Formula, System, Theory, Remark, Result
o-HfO2 (Pca21) with 12.5 cation % La filled layer by layer into adjacent cation planes stacked along [001] and compensating vacancies at 3.12% of the O positions, fully relaxed Hf28La4O62 supercell, r²SCAN+rVV10, not checked against measurements; the polar phase is strongly distorted, lattice constant a 5.249 Å; lattice constant b 5.117 Å; lattice constant c 5.116 Å
8-formula-unit CaTiO3 perovskite supercell with 4 Ba substituted for Ca and 4 Zr for Ti, "single SQS, zero stress, space group P1, pseudocubic axes with a ≤ b ≤ c", GGA-PBEsol, not checked against measurements, lattice constant a 3.968 Å; lattice constant b 4.003 Å; lattice constant c 4.077 Å; volume per formula unit 64.76 Å³
Ga-doped rutile TiO2 with 2 Ga replacing Ti and 1 O vacancy per 8 formula units, "energetically preferred among sampled configurations, (110) thin film coherent with SnO2, P1 structure, axes a ≤ b of the rutile parent cell", GGA-PBEsol, not checked against measurements; for one orientation of the dopants; the film keeps a shear from its dopants' order, lattice constant a 4.550 Å; lattice constant b 4.589 Å; lattice constant c 3.212 Å
"layered hexagonal AlN co-doped with 16.7 cat% Mg and 16.7 cat% Zr, held flat", "Al32Mg8Zr8N48 SQS supercell, one configuration, coherent with wurtzite (0001) at -2% biaxial strain", r²SCAN+rVV10, not checked against measurements, lattice constant a 3.178 Å; lattice constant c 4.665 Å
"layered hexagonal GaN co-doped with 4.17 cat% Li and 4.17 cat% Ta, held flat", "fully relaxed, single Ga44Li2Ta2N48 SQS", GGA-PBEsol, not checked against measurements, lattice constant a 3.318 Å; lattice constant c 4.712 Å
"AlN:Zr with compensating cation vacancies, layered hexagonal with the layers fixed flat, cation-site fractions 6.25% Zr and 2.08% vacant", "Al44Zr3N48 SQS supercell, one configuration, coherent with wurtzite (0001) at +1% biaxial strain", DFT-LDA, not checked against measurements, lattice constant a 3.165 Å; lattice constant c 4.335 Å
"hexagonal AlN (layered, basal planes fixed flat) with 6.25% Mg cation-site occupancy and a compensating N-site vacancy fraction of 2.08%", "fully relaxed, single Al45Mg3N47 SQS", DFT-LDA, not checked against measurements, lattice constant a 3.301 Å; lattice constant c 4.103 Å
"Sr-Sn codoped zincblende AlN with 12.5% and 12.5% of the cations replaced, respectively", "fully relaxed, single Al36Sr6Sn6N48 SQS", GGA-PBEsol, not checked against measurements, lattice constant a 4.581 Å
rock salt Al0.67Sc0.33N with As on 4.17% of the anion sites, "fully relaxed, single Al32Sc16N46As2 SQS", GGA-PBEsol, not checked against measurements, lattice constant a 4.280 Å
zinc blende Al0.67Sc0.33N with Zn on 8.33% of the cation sites and O on 8.33% of the anion sites, "stress-free, one quasi-random Al28Sc16Zn4N44O4 cell", r²SCAN+rVV10, not checked against measurements, lattice constant a 4.544 Å
wurtzite GaN co-doped with Mg (8.33% of cation sites) and Si (8.33% of cation sites), "(0001) epitaxial film, +2% biaxial strain, alloy modeled by one Ga40Mg4Si4N48 SQS", r²SCAN+rVV10, not checked against measurements, lattice constant a 3.233 Å; lattice constant c 5.106 Å
"layered hexagonal GaN co-doped with 33.3 cat% Ca and 16.7 cat% Nb, held flat", "fully relaxed, single Ga24Ca16Nb8N48 SQS", GGA-PBEsol, not checked against measurements, lattice constant a 3.676 Å; lattice constant c 4.498 Å
layered hexagonal (held flat) ZnO with Cd on 25% of the cation sites, "clamped to the wurtzite phase's (0001) plane at -3% biaxial strain, one quasi-random Zn36Cd12O48 cell", r²SCAN+rVV10, not checked against measurements, lattice constant a 3.220 Å; lattice constant c 5.647 Å
"layered hexagonal GaN co-doped with 16.7 cat% Ca and 16.7 cat% Ti, held flat", "Ga32Ca8Ti8N48 SQS supercell, one configuration, coherent with wurtzite (0001) at 0% biaxial strain", r²SCAN+rVV10, not checked against measurements, lattice constant a 3.300 Å; lattice constant c 4.892 Å
rock-salt CaO with 4 Sr for Ca in 16 formula units, "one quasi-random cell, stress-free, space group Fmm2, pseudocubic axes a ≤ b ≤ c", DFT-LDA, not checked against measurements, lattice constant a 4.801 Å; lattice constant b 4.801 Å; lattice constant c 4.810 Å; volume per formula unit 27.72 Å³; largest deviation of a cell angle from 90° 0.1 degrees
"Cd-substituted ZnS in the zinc blende structure, with a Cd cation site fraction of 16.7%", "fully relaxed, single Zn40Cd8S48 SQS", r²SCAN, not checked against measurements, lattice constant a 5.469 Å